Computed values

Crystal	Symmetry	Method	Result
scandium titanium tin nitride (Sc2TiSnN)	No. 123	r2SCAN	imaginary part of the interband dielectric function at 0.5 eV 54; imaginary part of the interband dielectric function at 0.75 eV 33; imaginary part of the interband dielectric function at 1 eV 25; imaginary part of the interband dielectric function at 1.25 eV 23; imaginary part of the interband dielectric function at 1.5 eV 19; imaginary part of the interband dielectric function at 2 eV 13
Pt-In-Ga compound PtInGa3	No. 11	r2SCAN	imaginary part of the interband dielectric function at 3 eV 15; imaginary part of the interband dielectric function at 5 eV 5.8
Y-Pt-Zn compound Y6Pt2Zn	No. 71	r2SCAN	imaginary part of the interband dielectric function at 3 eV 8.4; imaginary part of the interband dielectric function at 5 eV 7.2
Pd-Cu-Ag compound Pd2CuAg	No. 123	r2SCAN	imaginary part of the interband dielectric function at 0.5 eV 19; imaginary part of the interband dielectric function at 0.75 eV 21; imaginary part of the interband dielectric function at 1 eV 22; imaginary part of the interband dielectric function at 1.25 eV 21; imaginary part of the interband dielectric function at 1.5 eV 21; imaginary part of the interband dielectric function at 2 eV 14
ScTi3	Pmmn	r2SCAN	imaginary part of the interband dielectric function at 3 eV 15; imaginary part of the interband dielectric function at 5 eV 5.8
LuFeC2	Amm2	r2SCAN	imaginary part of the interband dielectric function at 3 eV 11; imaginary part of the interband dielectric function at 5 eV 6.4
Y2Ru3Rh	R-3m	r2SCAN	imaginary part of the interband dielectric function at 0.5 eV 82; imaginary part of the interband dielectric function at 0.75 eV 60; imaginary part of the interband dielectric function at 1 eV 53; imaginary part of the interband dielectric function at 1.25 eV 54; imaginary part of the interband dielectric function at 1.5 eV 61; imaginary part of the interband dielectric function at 2 eV 34
Y-Sc-Cu compound YScCu	No. 62	r2SCAN	imaginary part of the interband dielectric function at 3 eV 9.3; imaginary part of the interband dielectric function at 5 eV 6.3